DFT results

At the transition-state theory on r²SCAN+rVV10 (no better than guessing on published processes) level, the initial uptake of tricarbonyl(trimethylenemethane)ruthenium after the inhibitor 3-hexyne (100 Pa; a full layer wherever it stays) on bare W(110) vs. a-SiO$_{2}$ (4.1 OH/nm²) (precursor at 10 Pa) (remark: this method missed its lab check on sticking probabilities; first steps on ideal surfaces, not a film's selectivity; one patch of a glass that a learned potential made; the limits are for a further step that takes 1 s or no time; the reference surface relaxed to a lower form; the slab has a lower form; this approach missed its lab check on selectivity; uptake on W(110) is rough) shows a lower limit of log10 of the uptake rate on W(110) over that on SiO2 (250 °C) of -21.2, a lower limit of log10 of the uptake rate on W(110) over that on SiO2 (350 °C) of -18.0, a upper limit of log10 of the uptake rate on W(110) over that on SiO2 (250 °C) of -19.7 and a upper limit of log10 of the uptake rate on W(110) over that on SiO2 (350 °C) of -14.7.